DFT results

tetragonal Ag2Pd9Sc in P4/mmm was studied in r²SCAN, where its DOS within ~0.4 eV of EF equals 0.778 states/eV per atom.

Within r2SCAN+D4, Ga6Al2N5P3 in Cm is found to have a DOS within ~0.4 eV of EF of 0.027 states/eV per atom.

Within PBEsol, a neutral Ge vacancy in Ag3GeS4 in Pmn21 (32-atom cell) is found to have a DOS within ~0.4 eV of EF of 0.425 states/eV per atom.

Gallium substituting for germanium (Ga_Ge) (site 8 of 9) in rhombohedral Ge9C in R3m (1 in every 36 substituted) was studied in vdW-DF3-opt2, where its DOS within ~0.4 eV of EF equals 0.117 states/eV per atom.

Platinum substituting for palladium (Pt_Pd) (9-fold site) in hexagonal Al6Pd4Ca in P-6m2 (1 in every 12 substituted) was studied in r²SCAN, where its DOS within ~0.4 eV of EF equals 0.325 states/eV per atom.

Hafnium substituting for tantalum (Hf_Ta) in orthorhombic IrTaSi in Pnma (12.5% Hf substitution) was studied in r²SCAN, where its DOS within ~0.4 eV of EF equals 0.313 states/eV per atom.

Within rev-vdW-DF2, trigonal Al4CuAg2Ir in P3m1 is found to have a DOS within ~0.4 eV of EF of 0.248 states/eV per atom.

Within HISS, tetragonal Pt5Fe4 in I4/mmm (remark: doubtful: the cells may be in different spin or electronic states, so their differences needn't come from the stated change) is found to have a DOS within ~0.4 eV of EF of 0.230 states/eV per atom, a spin polarisation of the electronic states near the Fermi level of -21.94 % and a highest spin magnetic moment among all atomic sites of 3.597 μB.

Within r²SCAN, Ba3AuGa in Fmmm is found to have a DOS within ~0.4 eV of EF of 0.778 states/eV per atom.

Within optB88-vdW, a neutral zinc monovacancy (V_Zn) (5-fold site) in monoclinic Zn8Cu3Ca3 in C2/m (28-atom host supercell) is found to have a DOS within ~0.4 eV of EF of 0.436 states/eV per atom.

A neutral molybdenum monovacancy (v_Mo) (6-fold site) in trigonal V2Mo2S7Te in P3m1 (36-atom host supercell) was studied in r²SCAN, where its DOS within ~0.4 eV of EF equals 0.332 states/eV per atom, its spin polarisation of the electronic states near the Fermi level equals -22.73 %, its net magnetic moment of the simulation cell (spin only) equals 5.718 μB and its highest spin magnetic moment among all atomic sites equals 0.988 μB.

Within PBEsol, gallium substituting for silicon (Ga_Si) in tetragonal Al4Pd2LaSi in P4/nmm (1 in every 4 substituted) is found to have a DOS within ~0.4 eV of EF of 0.379 states/eV per atom.

Within r2SCAN+SOC, Cu substituting for Zn (site 2 of 2) in Zr4NiZn3 in P4/mmm (1 in 12) is found to have a DOS within ~0.4 eV of EF of 0.768 states/eV per atom.

Within r²SCAN, a neutral scandium antisite on the yttrium site (Sc_Y) in orthorhombic CuSc2Y in Cmcm (32-atom host supercell) is found to have a DOS within ~0.4 eV of EF of 0.999 states/eV per atom.

Zr3Sn in Pm-3m was studied in r²SCAN, where its DOS within ~0.4 eV of EF equals 1.115 states/eV per atom.

Within rev-vdW-DF2, monoclinic VTaN in Cm is found to have a DOS within ~0.4 eV of EF of 0.534 states/eV per atom.

Within MS-B86bl, tungsten substituting for hafnium (W_Hf) (site 3 of 3) in tetragonal VHf6CN6 in I4/mmm (8.33% W substitution) is found to have a DOS within ~0.4 eV of EF of 0.385 states/eV per atom.

A neutral niobium monovacancy (V_Nb) (site 1 of 3) in tetragonal RuNb5 in P4/mmm (24-atom host supercell) was studied in PBEsol, where its DOS within ~0.4 eV of EF equals 0.842 states/eV per atom.

K substituting for La (14-fold site) in La4YCu5 in P4/mmm (25% K) was studied in v2-sregTM, where its DOS within ~0.4 eV of EF equals 0.947 states/eV per atom.

Niobium substituting for platinum (Nb_Pt) in Cu3Au-type Ni3Pt (1 in every 8 substituted) was studied in r2SCAN+rVV10, where its DOS within ~0.4 eV of EF equals 1.116 states/eV per atom, its spin polarisation of the electronic states near the Fermi level equals -61.10 %, its net magnetic moment of the simulation cell (spin only) equals 17.95 μB and its highest spin magnetic moment among all atomic sites equals 0.808 μB.

Within r2SCAN+rVV10, rhombohedral CoFe5Mn2 in R3m is found to have a DOS within ~0.4 eV of EF of 1.507 states/eV per atom.

Tin substituting for palladium (Sn_Pd) in B2 AlPd (12.5% Sn substitution) was studied in PBEsol, where its DOS within ~0.4 eV of EF equals 0.241 states/eV per atom.

A neutral Te vacancy (site 1 of 5) in TiMo3Se3Te5 in P1 (24-atom cell) was studied in SOGGA11, where its DOS within ~0.4 eV of EF equals 0.542 states/eV per atom.

monoclinic In2LiSr3 in P2/m was studied in r²SCAN, where its DOS within ~0.4 eV of EF equals 0.689 states/eV per atom, its polycrystalline shear modulus in the Voigt-Reuss-Hill approximation equals 15.27 GPa, its Young's modulus E in the Hill approximation equals 37.80 GPa, its Hill-averaged Poisson ratio equals 0.238, its polycrystalline longitudinal sound velocity equals 3.324 km/s and its isotropic aggregate VS equals 1.950 km/s.